DFT results

| Crystal | Space group | Case | Theory | Remark | Static relative permittivity |
|---|---|---|---|---|---|
| ScGaO3 | R-3 | on the lattice of ScAlO3 | PBEsol | - | 17.2 |
| anti-CdCl2-type Cs2O | R-3m | +1.5% biaxial strain in the (0001) plane | PBEsol | - | 11.7 |
| C18H4F4N4Te4 | P-1, no. 2 | - | r2SCAN+D4 | doubtful | 5.0 |
| SrCuSCl | P4/nmm, no. 129 | - | PBEsol | doubtful | 24.0 |
| PbFCl-type LaSF | - | - | PBEsol | doubtful | 17.3 |
| Cs2SnF6 | Fm-3m, no. 225 | - | r²SCAN | - | 5.8 |
| Cs2UO4 | I4/mmm | - | r2SCAN+D3(BJ) | - | 11.7 |
| MgCd3SeTe3 | Cm, no. 8 | - | PBEsol | doubtful | 10.5 |
| Ag2BiSbO4 | C2, no. 5 | - | PBEsol | doubtful | 12.7 |
| KNCO | R3m, no. 160 | - | r²SCAN | - | 3.8 |
| CsCN | Pmmn, no. 59 | - | r²SCAN | - | 5.0 |
| ordered Zr0.75Hf0.25O2 | Pmm2, no. 25 | applied [100]–[010] shear of +4.5% | PBEsol | - | 56.1 |